According to r2SCAN+D3(BJ), CaRbCO3F (P-6m2, no. 187) (remark: without LO-TO splitting) has a top zone-centre optical mode of 1481 cm^-1.
According to MACE-MPA-0 (machine-learned potential), AlYO2S (P4mm, no. 99) has a stiffness matrix element C44 of 49.48 GPa, a Hill-averaged Poisson ratio of 0.261, a polycrystalline P-wave velocity of 7.364 km s⁻¹, a transverse elastic wave velocity in the polycrystal of 4.186 km s⁻¹ and an elastic-constant Debye temperature T_D of 565.0 K.
At the HSE06 hybrid DFT level, Pb3Mo2Sb (Fmm2, no. 42) (in the Mo2Sn3Sb lattice) shows a lowest q = 0 optical phonon frequency ν_opt (minus sign if imaginary) of 85.00 cm^-1.
At the DFT (PBEsol) level, Cu3GeN (Pm-3m, no. 221) shows a bulk modulus B_0 of 144 GPa.